Computed values

- V2Mn [I4/mmm]: r2SCAN (remark: The state that began with all its spins parallel has lost its moments, and lies 1.8 meV per spin above this order in r2SCAN, which is far less than parallel spins do in the model. So its spins don't follow the model, and none of these values can be relied on) antiferromagnetic ordering temperature 498 K
- Br6 Pu2 Sc1 [C2/m, no. 12]: r²SCAN+rVV10 shifted to the HSE06 gap n at 589 nm 1.35
- NaGaO2 [Pna21], Mn on Ga's site, in the growth that favours it most: r²SCAN with HSE06 band edges defect formation energy at mid-gap 1.15 eV
- Hg1 Te4 V2 [C2/m, no. 12]: r²SCAN+rVV10 Vzz at the Hg nucleus 17.5 ×10²¹ V/m², asymmetry parameter η of the Hg EFG tensor 0.52, magnitude of CQ(Hg) 164 MHz, position of the highest-frequency peak in the mercury NQR spectrum 85.4 MHz
- Ir1 K2 O4 Ra1 [I-4m2, no. 119]: r2SCAN asymmetry parameter η of the O EFG tensor 0.07
- Al2 Cr1 Zn1 [P4/mmm, no. 123]: r²SCAN + SOC mL(Cr) with spins along the c direction -0.010 μB, orbital magnetic moment of chromium with spins along the a axis -0.009 μB
- NaAlSiO4 [Pca21], V on Al's site, site 4a at 0.22 0.55 -0.0: r²SCAN with HSE06 band edges zero-phonon line for hole capture in charge state 0 3.31 eV, Franck–Condon shift for hole capture at charge 0 1.31 eV, mean phonon energy Eph for capture of a hole by the 0 charge state 96 meV, lower bound to the Huang-Rhys S factor for hole capture at a centre in charge state 0 13.6, ΔEb (classical, nonradiative hole capture, q = 0) 0.77 eV, Eem (radiative h⁺ capture, initial charge 0) 2.00 eV
- K3 N11 P6 [P4132, no. 213], Cu in an interstitial position: DD-RSH-CAM (+1/-1) level's depth below the conduction band minimum 1.94 eV
- Al2 Ir1 Sr1 [R-3m, no. 166]: r2SCAN luminous transmittance T_lum for a 10 nm thin film 38 %
- Cu2 Hf1 S2 Se1 [C2/m, no. 12], holes: r²SCAN + SOC (remark: The undoped crystal's own electrons and holes change the coefficient by 10 μV/K or more up to 10¹⁹ per cm³ at 900 K, and the second set's often at heavier doping and lower temperature too. Those values hang on the gap, and on giving electrons and holes the same relaxation time. r2SCAN usually makes a gap too narrow) largest ratio of power factor to scattering time at 300 K 11 ×10¹⁰ W/(m K² s)
- H1 O8 P2 Rb1 Zn2 [P-1, no. 2], T/K = 300: r2SCAN κL along a in a single 100 nm grain 1.0 W/mK, lattice contribution to the thermal conductivity along b within one grain of size 100 nm 0.96 W/mK, intragrain lattice thermal conductivity along c for a grain size of 100 nm 0.87 W/mK
- Bi1 Lu1 O3 [R3c, no. 161], holes: HSE06 + SOC largest ratio of power factor to scattering time at 300 K 21 ×10¹⁰ W/(m K² s), largest ratio of power factor to scattering time at 600 K 32 ×10¹⁰ W/(m K² s), largest ratio of power factor to scattering time at 900 K 32 ×10¹⁰ W/(m K² s)
- α-quartz silica [P3221, no. 154], O vacancy paired with substitutional N on the O site: HSE06 (remark: N_O–v_O(0) is lower with its parts further apart) metastable (0/-1) level relative to the valence band maximum 3.69 eV, metastable (0/-1) level's depth below the conduction band minimum 4.12 eV
- Al2 Ir1 Pt1 Sr1 [P4/nmm, no. 129], 193Ir Mössbauer spectrum: r2SCAN quadrupole splitting ΔEQ of Ir 4.67 mm/s, Vzz at the Ir nucleus 30.3 ×10²¹ V/m², asymmetry parameter η of the Ir EFG tensor 0.00
- Ca2ZrS4 [Pbam]: r2SCAN polaronic electron mass 1.6 m₀, hole polaron effective mass 1.7 m₀
- C8H10FeO4 [P-1, no. 2]: r²SCAN+rVV10 shifted to the HSE06 gap absorption threshold for vertical transitions at α = 1 μm⁻¹ 3.02 eV, absorption threshold for vertical transitions at α = 10 μm⁻¹ 3.02 eV, absorption coefficient at 589 nm from direct transitions 0.00 per μm, η_max of an ideal 0.5 μm thick solar cell (direct transitions only) 1.8 %
- I41md TaAs(001) on Pca21 HfO2(100): r²SCAN+rVV10 shortest distance across the interface 2.20 Å, interface dipole potential -0.05 eV
- Eu1 S3 Zr1 [Pnma, no. 62]: r²SCAN+U Curie-Weiss temperature θCW 8.0 K
- dolomite calcium magnesium carbonate [R-3, no. 148], substitutional Co on the Mg site, in the growth environment that most promotes this defect: r²SCAN with HSE06 band edges formation energy (charge 0, Fermi level at VBM) 0.03 eV
- Cu4 Mn1 Pd1 [C2/m, no. 12]: r²SCAN + SOC anisotropy constant K 0.062 MJ/m³, MCA energy 0.030 meV per magnetic atom, magnetocrystalline anisotropy field μ₀H_A 0.23 T, magnetic hardness parameter κ 0.40
- Al3 Co1 Ir2 Zr3 [P-62m, no. 189]: r2SCAN Vzz at the Ir nucleus 41.1 ×10²¹ V/m², asymmetry parameter η of the Ir EFG tensor 0.00, magnitude of CQ(Ir) 811 MHz, position of the highest-frequency peak in the iridium NQR spectrum 406 MHz
- Au1 Hf1 Pt2 [Pmmn, no. 59]: r2SCAN asymmetry parameter η of the Hf EFG tensor 0.17, Vzz at the Pt nucleus -6.20 ×10²¹ V/m², asymmetry parameter η of the Pt EFG tensor 0.03
- Ca2 Ga2 Ir1 [C2/m, no. 12]: r2SCAN Vzz at the Ir nucleus 10.5 ×10²¹ V/m², asymmetry parameter η of the Ir EFG tensor 0.49, magnitude of CQ(Ir) 207 MHz, position of the highest-frequency peak in the iridium NQR spectrum 108 MHz
- Au1 Ca1 La1 Te3 [Cmcm, no. 63]: r²SCAN+rVV10 Vzz at the Au nucleus 7.36 ×10²¹ V/m², asymmetry parameter η of the Au EFG tensor 0.98, magnitude of CQ(Au) 97.3 MHz, position of the highest-frequency peak in the gold NQR spectrum 55.9 MHz
- Na3Eu3AlP4 [P63mc]: r²SCAN+U Curie-Weiss temperature θCW 17 K
- marshite (copper(I) iodide), r2SCAN+rVV10 optimized structure: r²SCAN+rVV10 with independent particles and G0W0's gap, at long wavelengths index of refraction 2.27 [observed: refractive index = 2.346 (at 589 nm, 298 K)]
- calcium scandium silicate garnet, T/K = 300: r2SCAN third- to second-order force ratio F3/F2 in percent at classical thermal displacements 14, four-phonon scattering as a percentage of all scattering of heat-carrying phonons 4, coherence contribution to lattice thermal conductivity in percent 19
- Rb1 S2 U1 [R-3m, no. 166]: r²SCAN+rVV10 Vzz at the Rb nucleus -5.98 ×10²¹ V/m², asymmetry parameter η of the Rb EFG tensor 0.00, magnitude of CQ(Rb) 19.3 MHz, position of the highest-frequency peak in the rubidium NQR spectrum 9.66 MHz, Vzz at the S nucleus 0.15 ×10²¹ V/m², asymmetry parameter η of the S EFG tensor 0.00
- delafossite copper indium oxide, In antisite on the Cu site, in the growth environment that most promotes this defect: r²SCAN with HSE06 band edges (remark: further charges may be stable) formation energy (charge +2, Fermi level at VBM) 0.73 eV
- Mn5 Mo1 V4 [P4/mmm, no. 123]: r2SCAN (remark: may be wrong, to judge by measurements) spin-wave exchange stiffness D 6480 meV Å², exchange stiffness A 50 pJ/m
- Cd1 Te2 Zn1 [R3m, no. 160]: r²SCAN+rVV10 one-dimensional rms displacement of Cd atoms at 0 K 0.048 Å, one-dimensional rms displacement of Zn atoms at 0 K 0.052 Å, one-dimensional rms displacement of Te atoms at 0 K 0.042 Å
- Al1 Cu4 In3 Se8 [P1, no. 1], holes: r²SCAN + SOC (remark: The undoped crystal's own electrons and holes change the coefficient by 10 μV/K or more up to 10¹⁹ per cm³ at 600 K and up to 10²⁰ at 900 K, and the second set's often at heavier doping and lower temperature too. Those values, of which some even have their sign reversed, hang on the gap, and on giving electrons and holes the same relaxation time. r2SCAN usually makes a gap too narrow. HSE06 gives these bands a gap of 1.01 eV) largest ratio of power factor to scattering time at 600 K 33 ×10¹⁰ W/(m K² s), largest ratio of power factor to scattering time at 900 K 48 ×10¹⁰ W/(m K² s)